DFT results

r²SCAN gives a Zn atom (bonded to 4 O; 3.90 Å from the defect) at interstitial H (charge +1; as a hydroxyl; nearest metals Ga at 2.6 Å, Zn at 2.7 Å, In at 2.7 Å, In at 3.0 Å and In at 3.0 Å) in melt-quenched amorphous InGaZnO₄ (quench rate 270 K/ps) (remark: not checked against measurements; a learned potential made the glass; includes a lasting rearrangement of the glass; without the cell's charged background, about 0.2 eV higher per unit of positive charge; with the core hole its sign may differ) a Zn 1s BE shift (initial state only) vs. mean Zn BE of the defect-free film of -0.14 eV and an initial-state chemical shift of the Zn 1s XPS binding energy from the same atom's defect-free value of -0.17 eV.